Calculated properties

Mo(CH3C(CH2)(CH3)N)((CH3)3CN)(N(CH3)2)2 adsorbed on Mo(111) was studied in r2SCAN+rVV10//rev-vdW-DF2 (remark: the same calculation in rev-vdW-DF2 missed its lab check), where its formation energy referenced to solid Mo and gas-phase CH4, NH3 and H2 equals 6.76 eV.

Cp adsorbed on Si-terminated hexagonal MoSi2(10-11) was studied in optB88-vdW//rev-vdW-DF2 (remark: the same calculation in rev-vdW-DF2 missed its lab check), where its formation energy relative to CH4(g) and H2(g) equals 5.36 eV.

Within HISS, Cl interstitial in low-density amorphous InGaZnO4 (5.53 g/cm³) (where the charge -1 state is a chloride ion with Cl bound to one Zn at 2.27 Å and another at 2.49 Å, Fermi energy at the conduction band edge, relative to half a Cl2 molecule) (remark: a learned potential made the glass; not checked against measurements; one site in one model) is found to have a charged-state formation energy (q = -1) of -1.75 eV.

Within rev-vdW-DF2, CH3C(O)2CHC(CH3)O* on Rh(111) (remark: this method missed its lab check) is found to have a ΔE_f (vs. CH4(g), H2O(g), H2(g)) of 5.24 eV.